Simulation summary

Ta4CuPtAl4 (space group Amm2) was studied in DFT-LDA, where its density of states within about 0.2 eV of the Fermi level equals 0.537 states/eV per atom.
anti-CdCl2-type Y2C ((0001) biaxial strain, ε∥ = +1.6%, ε⊥ = 0) was studied in hybrid DFT (HSE06), where its density of states within about 0.2 eV of the Fermi level equals 0.535 states/eV per atom, its mean Fermi velocity equals 1.993 10⁵ m/s, its energy relative to the unstrained cell equals 7.379 meV/atom and its mean in-plane stress, positive in tension equals 3.174 GPa.
Within DFT (PBEsol), MoTiSiGe3 (space group C2) (-2.25% biaxial strain parallel to (010)) is found to have a density of states within about 0.2 eV of the Fermi level of 0.405 states/eV per atom, an energy relative to the unstrained cell of 17.76 meV/atom and a mean in-plane stress, positive in tension of -9.059 GPa.
Within DFT (r2SCAN), Ta3Zr5 (space group P4/mmm) is found to have a density of states within about 0.2 eV of the Fermi level of 1.616 states/eV per atom.
Within DFT (r2SCAN), NbPtSi (space group P63mc) is found to have a density of states within about 0.2 eV of the Fermi level of 0.662 states/eV per atom, a Drude plasma energy (mean over directions) of 3.413 eV, a Drude plasma energy (in the basal plane) of 3.511 eV, a Drude plasma energy (along c) of 3.209 eV, a resistivity times mean free path, ρλ (mean over directions) of 14.58 10⁻¹⁶ Ω m² and a resistivity times mean free path, ρλ (in the basal plane) of 13.27 10⁻¹⁶ Ω m².
Mg4Zn2In (space group R-3m) was studied in DFT-LDA, where its density of states within about 0.2 eV of the Fermi level equals 0.376 states/eV per atom.
Ru2PtAg (space group Pmmm) was studied in optB88-vdW, where its density of states within about 0.2 eV of the Fermi level equals 1.335 states/eV per atom and its mean Fermi velocity equals 2.967 10⁵ m/s.
SrCaIr4Ge4 (space group Cmmm) (+1.5% biaxial strain parallel to (001)) was studied in WC, where its density of states within about 0.2 eV of the Fermi level equals 0.273 states/eV per atom.
Within DFT (r2SCAN), ScZrAl4 (space group F-43m) is found to have a density of states within about 0.2 eV of the Fermi level of 0.362 states/eV per atom.
gamma-TiAl (space group P4/mmm) (sheared by +1.2% between the [001] and [110] axes) was studied in DFT (PBEsol), where its density of states within about 0.2 eV of the Fermi level equals 0.925 states/eV per atom, its mean Fermi velocity equals 3.616 10⁵ m/s, its energy relative to the unstrained cell equals 0.856 meV/atom and its shear stress equals 1.446 GPa.
Mg2AuAg (space group Fm-3m) (initial space group I4/mmm) was studied in DFT (PBEsol), where its density of states within about 0.2 eV of the Fermi level equals 0.274 states/eV per atom, its mean Fermi velocity equals 12.54 10⁵ m/s, its Drude plasma energy (mean over directions) equals 8.222 eV, its resistivity times mean free path, ρλ (mean over directions) equals 9.546 10⁻¹⁶ Ω m² and its energy relative to the Fm-3m structure equals -2.21 meV/atom.
Ba2N2F (space group C2/c) (+2% biaxial strain parallel to (001)) was studied in DFT (r2SCAN), where its density of states within about 0.2 eV of the Fermi level equals 0.364 states/eV per atom, its energy relative to the unstrained cell equals 2.853 meV/atom and its mean in-plane stress, positive in tension equals 1.030 GPa.
MnNi2Al (space group Fm-3m) was studied in r2SCAN+SOC, where its density of states within about 0.2 eV of the Fermi level equals 0.633 states/eV per atom, its largest spin moment on one atom equals 3.716 μB and its largest orbital moment on one atom, in size equals 0.029 μB.
Within r2SCAN+SOC, TiNiGa (space group P-62m) is found to have a density of states within about 0.2 eV of the Fermi level of 0.570 states/eV per atom.
YFe2Si2 (space group I4/mmm) was studied in DFT (r2SCAN), where its density of states within about 0.2 eV of the Fermi level equals 0.789 states/eV per atom, its shear modulus (Hill average) equals 93.48 GPa, its Young's modulus (Hill average) equals 232.1 GPa, its elastic constant C11 equals 286.2 GPa, its elastic constant C12 equals 95.92 GPa and its elastic constant C13 equals 91.52 GPa.
Ti3Rh2NiGaAl2 (space group Amm2) was studied in HSE12s, where its density of states within about 0.2 eV of the Fermi level equals 0.111 states/eV per atom.
Within hybrid DFT (HSE06), ZrTiPd (space group P4/nmm) (-1.6% biaxial strain in the (001) plane) is found to have a density of states within about 0.2 eV of the Fermi level of 0.730 states/eV per atom, an energy relative to the unstrained cell of 4.072 meV/atom and a mean in-plane stress, positive in tension of -0.750 GPa.
Nb3W2 (space group R-3m) was studied in DFT-LDA, where its density of states within about 0.2 eV of the Fermi level equals 0.688 states/eV per atom.
Within AM05, WNb2CN2 (space group Amm2) is found to have a density of states within about 0.2 eV of the Fermi level of 0.130 states/eV per atom.
ScZrSi2Sb2 (space group P4mm) was studied in DFT (PBEsol), where its density of states within about 0.2 eV of the Fermi level equals 0.453 states/eV per atom, its shear modulus (Hill average) equals 76.81 GPa, its Young's modulus (Hill average) equals 183.4 GPa, its elastic constant C11 equals 180.8 GPa, its elastic constant C12 equals 62.40 GPa and its elastic constant C13 equals 58.59 GPa.
Within DFT (PBEsol), Sr2CuO3 (space group Immm) (+1% biaxial strain parallel to (010)) is found to have a density of states within about 0.2 eV of the Fermi level of 0.119 states/eV per atom, an energy relative to the unstrained cell of 1.789 meV/atom and a mean in-plane stress, positive in tension of 1.979 GPa.
Within HISS, Pd3AgCu2 (space group P-3m1) (sheared by +2.4% between the [11-20] and [0001] axes) is found to have a density of states within about 0.2 eV of the Fermi level of 0.266 states/eV per atom, an energy relative to the unstrained cell of 1.113 meV/atom and a shear stress of 1.090 GPa.
Within r2SCAN+SOC, CrB-type NbB (space group Cmcm) is found to have a density of states within about 0.2 eV of the Fermi level of 0.226 states/eV per atom and a mean Fermi velocity of 6.117 10⁵ m/s.
Within hybrid DFT (HSE06), NbCu3 (space group P4/nmm) (at the lattice parameters of NbAu3) is found to have a density of states within about 0.2 eV of the Fermi level of 0.505 states/eV per atom.